First-principles data

1. Σ77 (645)[11-2] symmetric tilt grain boundary in fcc Ir: RPBE (remark: the same calculation in r2SCAN missed its lab check) grain boundary energy 1.439 J/m²